DFT results

beta-trisilicon tetranitride in P63/m, iron in an interstitial position (Fe(i)), charge 0, spin 1, about S6 symmetry, nucleus: N with 3 Si at 1.74 to 1.75 Å, 2.48 Å from the atom with the most spin, mean of 6 alike by PBEsol on HSE06 geometries -> isotropic ¹⁴N hyperfine coupling a 2.63 MHz, axial ¹⁴N hyperfine coupling b (A∥ = a + 2b) 0.77 MHz, quadrupole coupling eQVzz/h of ¹⁴N -1.46 MHz, net spin on the atom (in its Voronoi cell) 0.011 electrons